DFT results

According to TASK, Nb₃Au (space group Pm3̄n, No. 223) has a DOS within ~0.4 eV of E_F of 1.095 states/eV per atom. At the r²SCAN level, CuPtSb (space group F4̄3m, No. 216) shows a formation energy of -0.24 eV/atom. At the SOGGA level, W₃SiO₈ (space group Immm, No. 71) shows a mean atomic volume of 10.1 Å^3/atom. According to r²SCAN, the (112̄0) surface plane of Sc₂GeTe (space group P6₃/mmc, No. 194) (4.0 Å film) has a nearest-neighbor distance averaged over all atoms of 2.679 Å, a film thickness measured between the outermost atomic centers of 2.969 Å and a shortest interatomic distance of 2.601 Å. At the B1WC level, stannite-type Cu₂CdGeTe₄ shows a calculated E_LUMO − E_HOMO of 0.697 eV. At the PET-MAD-S 1.6 (machine-learned potential) level, a neutral Be vacancy (12-fold site) in Be17Hf2 (space group R-3m) (38-atom cell, Be-rich) shows a defect formation energy of 1.75 eV. According to HSE, Ge8SSe6Te (space group Pm) has a calculated largest energy gap near the Fermi level of 1.245 eV and a calculated E_LUMO − E_HOMO of 1.245 eV. At the MS0 level, the (110) surface of PbSbO2I (space group P21/m) (11.0 Å film) (remark: doubtful: it includes the strain energy of another functional's geometry) shows an E_surf of 0.30 J/m2. At the HISS level, the (0 1 0) surface plane of SrYCuS₃ (space group P2₁/m, No. 11) (3.9 Å film) shows an E_vac − E_CBM of 2.58 eV. According to PET-OMAD-S (machine-learned potential), CaZn4Si3 (space group P4/mmm) has a formation energy of -0.18 eV/atom. At the r²SCAN+D3(BJ) level, the (1 0 0) surface plane of HfTi₂O (space group Cmmm, No. 65) (11.4 Å film) shows a work function of 4.01 eV. At the r²SCAN+D3(BJ) level, HfTa₂Se₆ (space group C2/m, No. 12) shows a DOS within ~0.2 eV of E_F of 0.482 states/eV per atom.